Computed values

Q: What does r2SCAN give for RuAl [Pm-3m] (in uniaxial strain normal to (110), lateral lattice held) (remark: run without spin, though a magnetic state lies lower at the highest stress)?
A: The distance between the Ru-Al neighbours that the load stretches most (at 0% tensile strain) is 2.582 Å, the distance between the Ru-Al neighbours that the load stretches most (at 1.2% tensile strain) is 2.602 Å, the distance between the Ru-Al neighbours that the load stretches most (at 3% tensile strain) is 2.633 Å, the distance between the Ru-Al neighbours that the load stretches most (at 6% tensile strain) is 2.686 Å, the distance between the Ru-Al neighbours that the load stretches most (at 9% tensile strain) is 2.739 Å and the distance between the Ru-Al neighbours that the load stretches most (at 12% tensile strain) is 2.792 Å.